Within PBE0-D3(BJ)//ωB97X-D3(BJ), the gas-phase dissociative ionization e⁻ + ZrCp(NMe2) → ZrCp⁺ + NMe2 + 2 e⁻ (remark: not checked against measurements) is found to have a thermochemical threshold at 0 K of 9.12 eV.

A Cl atom (in ClMoO2; bonded to Mo) of the adsorbed product of the step MoO2Cl2 → MoO2Cl* + Cl* on pristine Ru(0001) (adsorption density 0.99 nm⁻²) was studied in RPBE ΔSCF on r2SCAN+rVV10 geometries (remark: its lab check passed, but had no case like this; the product may have lower forms), where its BE(Cl 2p3/2) relative to the Fermi edge with single-line experimental calibration equals 198.47 eV.